DFT results

At the MACE-MPA-0+D3(BJ) (machine-learned potential) level, a S dopant on a P site in CdGePAs (Cc) (substituted fraction x = 1/8) shows a ΔE$_{sub}$ of -0.52 eV.